DFT results

Compound & Space group & System & Theory & Remark & Result \\
\hline
VSCl & I$\bar{4}$m2, No. 119 & - & r²SCAN & - & computed band-gap energy 0.70 eV \\
ZnAlAsSe & Pmn2$_{1}$, No. 31 & bands: hse06, direction: fastest, kelvin: 300, field: 100, length: 50, height: 0.28 & ensemble Monte Carlo (on r2SCAN's valleys corrected by HSE06, with an input set by hand) & with an input chosen by hand & Monte Carlo electron mobility along the field 1100 cm2/V·s \\
C40 HfSn$_{2}$ & - & - & r²SCAN & - & bulk modulus K 102 GPa \\
Zr$_{2}$BN & Cmcm, No. 63 & - & r2SCAN with the coupling to phonons & - & electronic heat capacity coefficient calculated with r2SCAN, after any correction for spin-orbit interaction 4.45 mJ/(mol K²) \\
Y3VO6 & Cmc21 & (110) surface & r²SCAN & - & E$_{vac}$ − E$_{VBM}$ 2.37 eV \\
Cu$_{2}$BeSnTe$_{4}$(100) slab & I$\bar{4}$, No. 82 & - & r²SCAN & - & specific surface energy 0.51 J/m2 \\
TaMo$_{3}$ & Pm$\bar{3}$n, No. 223 & - & r²SCAN & - & computed band-gap energy 0.00 eV \\
Cr2Ta2O11 & R-3m & - & HSE06 with independent particles & - & V$_{d}$ (HSE06 bands) 14.1; ε$_{∞}$ (HSE06-IPA) 4.47; α$_{HSE06}$(193 nm) 89.48 per μm \\